Computed values

HSE06 run on Zr6CN2 (space group P-31m), (10-10) slab, 9.8 Å film finished: calculated energy gap = 0.00 eV